Calculated properties

* KNb3O4F2 (C2), NSP calculation: r2SCAN ΔEf -2.67 eV per atom
* PbCu2F6 (C2): r2SCAN ΔEf -2.03 eV per atom